Within harmonic transition-state theory on r2SCAN+rVV10//rev-vdW-DF2, the reaction Ru(Me-amd)* → Ru(CH3NC(CH3)NCH2)* + H* on Ru(10-11) (Me-amd: N,N'-dimethylacetamidinate) (remark: the same calculation in rev-vdW-DF2 missed its lab check on barriers) is found to have a log10 of the forward rate constant in s⁻¹ (200 °C) of 7.8, a log10 of the forward rate constant in s⁻¹ (300 °C) of 8.8, a log10 of the forward rate constant in s⁻¹ (400 °C) of 9.6 and a log10 of the backward rate constant in s⁻¹ (300 °C, per site at unit coverages) of 4.2.